First-principles data

formula  theory  remark  result
a-ZrNbHfOx (Zr:Nb:Hf = 62:24:14)  r2SCAN+rVV10  a learned potential made the glass; this method failed its lab check; its conductivities tend to be low  vibrational thermal conductivity at 100 K in the Allen–Feldman model 0.452 W/mK; vibrational thermal conductivity at 150 K in the Allen–Feldman model 0.643 W/mK; vibrational thermal conductivity at 200 K in the Allen–Feldman model 0.783 W/mK; vibrational thermal conductivity at 250 K in the Allen–Feldman model 0.882 W/mK; vibrational thermal conductivity at 400 K in the Allen–Feldman model 1.04 W/mK; vibrational thermal conductivity at 500 K in the Allen–Feldman model 1.09 W/mK
amorphous Sb43Ge11Se25Te21  r2SCAN with HSE06's shift  a learned potential made the glass; this method failed a lab check: Tauc gap, between like materials  computed Tauc gap 0.715 eV